Calculated properties

When Ba₃Lu₂O₅Te [P4/mmm] is calculated with DFT-HSE06, the unit-cell parameter a is 4.373 Å, the lattice parameter c is 11.78 Å, the volumetric mass density is 7.146 g/cm^3, the mean nearest-neighbour (NN) spacing is 2.475 Å and the average distance between Ba and its 4 nearest neighbours is 2.842 Å.